Compound	Symmetry	Theory	Remark	Result
triclinic CsC4N3	P-1, no. 2	GGA-PBEsol	-	theoretical E_gap 3.63 eV
orthorhombic ZnHgCd2Se2S2	Pmm2, no. 25	HSE06 hybrid DFT	-	mean nearest-neighbour (NN) distance of sulfur for a coordination number of 4 2.523 angstrom
cubic AlIrTaLi	F-43m, no. 216	DFT-LDA	-	cell volume per atom 13.9 Å³/atom
monoclinic ordered In0.75Al0.25As	Pm, no. 6	PET-MAD-S 1.6 (machine-learned potential)	without LO-TO splitting	ω_max(Γ) 337 cm^-1